r²SCAN run on BaNi9P5 (P6_3/mmc), (0001) facet, Ba-terminated, with P beneath and, on the other side, P-terminated, with 3 Ni beneath finished: average surface formation energy = 1.47 J m⁻², mean surface stress (fxx + fyy)/2 (tension positive) = 0.3 N/m
r2SCAN+rVV10 run on SrCaSeS (R3m), (21-34) facet, SrCaSeS-terminated, with SrCaSeS beneath finished: average surface formation energy = 0.82 J m⁻², mean surface stress (fxx + fyy)/2 (tension positive) = 0.5 N/m
r²SCAN run on Sr(BF4)3 (P63/m), (10-12) surface, ending in 2 F over BF2 (remark: The work function lies outside the usual range, so it may be wrong) finished: average surface formation energy = 0.18 J m⁻², mean surface stress (fxx + fyy)/2 (tension positive) = 0.2 N/m
r²SCAN run on Sr21In8Pb7 (Fm-3m), (100) facet, terminated by half a plane of Sr, with 4 Sr and 4 In beneath and, on the other side, terminated by half a plane of Sr, with Sr5Pb5 beneath finished: average surface formation energy = 0.66 J m⁻², mean surface stress (fxx + fyy)/2 (tension positive) = 0.2 N/m
r²SCAN run on Pd2MnSn (Fm-3m), (100) facet, MnSn-terminated, with 2 Pd beneath and, on the other side, terminated by 2 Pd, with MnSn beneath finished: average surface formation energy = 1.44 J m⁻², mean surface stress (fxx + fyy)/2 (tension positive) = 1.8 N/m
r²SCAN run on MoRu7 (P-6m2), (10-11) facet, terminated by 2 Ru, with 2 Ru and MoRu beneath and, on the other side, terminated by 2 Ru, with MoRu beneath finished: average surface formation energy = 3.28 J m⁻², mean surface stress (fxx + fyy)/2 (tension positive) = 3.7 N/m
r²SCAN run on La3CuN3 (P4/mmm), (001) surface, ending in LaN over Cu and, on the other side, ending in LaN over LaN and Cu finished: average surface formation energy = 1.01 J m⁻², mean surface stress (fxx + fyy)/2 (tension positive) = 1.9 N/m
r²SCAN run on La5B2N6 (C2/m), (001) facet, La-terminated, with N beneath and, on the other side, N-terminated, with La beneath finished: average surface formation energy = 1.35 J m⁻², mean surface stress (fxx + fyy)/2 (tension positive) = 0.0 N/m
r2SCAN+rVV10 run on SrPd2Bi2 (P4/nmm), (001) surface, ending in Sr over Bi and, on the other side, ending in Pd over 2 Bi finished: average surface formation energy = 0.94 J m⁻², mean surface stress (fxx + fyy)/2 (tension positive) = 0.0 N/m
r2SCAN+rVV10 run on stannite Cu2CdSnTe4, (110) facet, Cu2Te2-terminated, with CdSnTe2 beneath and, on the other side, CdSnTe2-terminated, with Cu2Te2 beneath finished: average surface formation energy = 0.50 J m⁻², mean surface stress (fxx + fyy)/2 (tension positive) = 0.6 N/m
r²SCAN run on MgPt7Ge2 (I4/mmm), (101) facet, Pt-terminated, with Mg beneath and, on the other side, Pt-terminated, with Ge, Pt and Pt beneath finished: average surface formation energy = 1.68 J m⁻², mean surface stress (fxx + fyy)/2 (tension positive) = 1.5 N/m
r²SCAN run on Sr2Cu3O4Cl2 (I4/mmm), (112) surface, ending in Cu2O2 over Sr and, on the other side, ending in Sr over CuO2Cl2 finished: average surface formation energy = 0.80 J m⁻², mean surface stress (fxx + fyy)/2 (tension positive) = 1.4 N/m
r²SCAN run on Cu7Ag (P4/mmm), (101) facet, Cu-terminated, with Cu, Cu, Cu and Ag beneath and, on the other side, Cu-terminated, with Cu, Cu and Ag beneath finished: average surface formation energy = 1.63 J m⁻², mean surface stress (fxx + fyy)/2 (tension positive) = 1.3 N/m
r²SCAN run on LaPtGe (I4_1md), (001) facet, La-terminated, with Ge beneath and, on the other side, Pt-terminated, with Ge beneath finished: average surface formation energy = 1.41 J m⁻², mean surface stress (fxx + fyy)/2 (tension positive) = -0.3 N/m
r²SCAN run on NdAuIn (P-62m), (0001) facet, Au2In3-terminated, with Nd3Au beneath and, on the other side, Nd3Au-terminated, with Au2In3 beneath finished: average surface formation energy = 1.22 J m⁻², mean surface stress (fxx + fyy)/2 (tension positive) = 0.8 N/m
r2SCAN+rVV10 run on InTe5 (Cm), (10-1) surface, ending in half a plane of Te over Te and 2 Te and, on the other side, ending in half a plane of Te over InTe finished: average surface formation energy = 0.36 J m⁻², mean surface stress (fxx + fyy)/2 (tension positive) = -0.2 N/m
r²SCAN run on CaLa2Ag3 (P4/mmm), (001) surface, ending in Ca over Ag and, on the other side, ending in Ag over La finished: average surface formation energy = 0.87 J m⁻², mean surface stress (fxx + fyy)/2 (tension positive) = 0.4 N/m
r²SCAN run on AuNbS2 (P-6m2), (0001) facet, S-terminated, with Nb beneath and, on the other side, Au-terminated, with S beneath finished: average surface formation energy = 1.04 J m⁻², mean surface stress (fxx + fyy)/2 (tension positive) = -0.3 N/m
r²SCAN run on CaNi2Ge2 (I4/mmm), (001) facet, Ca-terminated, with Ge beneath and, on the other side, Ge-terminated, with 2 Ni beneath finished: average surface formation energy = 1.19 J m⁻², mean surface stress (fxx + fyy)/2 (tension positive) = 0.2 N/m
r2SCAN+U run on Ba3VO5 (I4/mcm), (110) facet, Ba-terminated, with Ba2O2 beneath and, on the other side, terminated by 2 O, with Ba2V2O4 beneath finished: average surface formation energy = 0.70 J m⁻², occupied surface-state level above the bulk VBM = 0.60 eV, mean surface stress (fxx + fyy)/2 (tension positive) = 0.7 N/m
r²SCAN run on Fe3B2 (P4/mbm), (110) facet, Fe-terminated, with 2 Fe beneath and, on the other side, B-terminated, with Fe2B2 beneath finished: average surface formation energy = 3.05 J m⁻², mean surface stress (fxx + fyy)/2 (tension positive) = 4.2 N/m
r²SCAN run on SrMg (Pm-3m), (100) facet, Mg-terminated, with Sr beneath and, on the other side, Sr-terminated, with Mg beneath finished: average surface formation energy = 0.62 J m⁻², mean surface stress (fxx + fyy)/2 (tension positive) = 0.5 N/m
r²SCAN run on Y2Sc2O (P4/mmm), (100) surface, ending in YScO over YSc and, on the other side, ending in YSc over YScO finished: average surface formation energy = 1.08 J m⁻², mean surface stress (fxx + fyy)/2 (tension positive) = 1.3 N/m
r2SCAN+rVV10 run on Cd3Zn2TeSe4 (Imm2), (152) facet, Cd2Se-terminated, with CdZn2TeSe3 beneath and, on the other side, CdZn2TeSe3-terminated, with Cd2Se beneath finished: average surface formation energy = 0.44 J m⁻², mean surface stress (fxx + fyy)/2 (tension positive) = 0.4 N/m